DFT results

## VPd3 in Pm-3m, Pb_V, on 1 of 8 sublattice sites
DFT-r2SCAN results
remark: not the ground state; doubtful
substitution energy E_sub: -0.19 eV

## NaBe4As3 in P4/mmm, Li substituting for Na, 1 in 8
DFT-HSE06 results
substitution energy E_sub: 0.38 eV

## Ti4InN in P2_1/m, Pb_In, on 1 of 4 sublattice sites
DFT-HSE06 results
substitution energy E_sub: 0.55 eV

## rock-salt TiN in Fm-3m, Si substituting for Ti, 1 in 27
DFT-PBEsol results
substitution energy E_sub: 3.32 eV

## NiAs-type SnCu in P6_3/mmc, vanadium on the tin site, on 1 of 16 sublattice sites
PET-OMat-S (machine-learned potential) results
substitution energy E_sub: 1.63 eV

## Zr2Ir3Ni3 in Pmmm, Co_Ni (next to 6 Ir, 2 Ni and 4 Zr), on 1 of 12 sublattice sites
DFT-HSE06 results
substitution energy E_sub: 0.91 eV

## MgCdHg2Se4 in I-42m, Ag_Cd, on 1 of 4 sublattice sites
DFT (LDA) results
remark: doubtful: it includes the strain energy of another functional's geometry
substitution energy E_sub: 1.65 eV

## MgCd5Se6 in R3, S_Se (site 2 of 4), on 1 of 12 sublattice sites
PET-OMat-S (machine-learned potential) results
substitution energy E_sub: -0.04 eV

## Zr5Pb3 in P63/mcm, Hf substituting for Zr (8-fold site), 1 in 20
SG4 results
remark: doubtful: it includes the strain energy of another functional's geometry
substitution energy E_sub: 0.32 eV

## SrMgPd2Ga in I-4m2, Al_Ga, on 1 of 5 sublattice sites
MS-B86bl results
remark: doubtful: it includes the strain energy of another functional's geometry
substitution energy E_sub: -0.04 eV

## Mn2CoAl in F-43m, In_Co, on 1 of 8 sublattice sites
PET-OMat-S (machine-learned potential) results
substitution energy E_sub: 2.46 eV

## LaY2Ni4Zn2 in C2/m, Ti_Y, on 1 of 8 sublattice sites
AM05 results
remark: doubtful: it includes the strain energy of another functional's geometry
substitution energy E_sub: 0.87 eV

## LaYIrZn in F-43m, Lu_La, on 1 of 8 sublattice sites
optB88-vdW results
remark: doubtful: it includes the strain energy of another functional's geometry
substitution energy E_sub: -0.58 eV

## Sr3CoRuO6 in R-3c, Fe substituting for Ru, 1 in 4
DFT-PBEsol results
substitution energy E_sub: -1.09 eV

## Y2Rh5P2 in P4/mmm, Se substituting for P, 1 in 8
DFT-PBEsol results
substitution energy E_sub: 1.33 eV

## Cu2CdGeTe4 in I-42m, Pd_Cu, on 1 of 8 sublattice sites
DFT-PBEsol results
substitution energy E_sub: 0.08 eV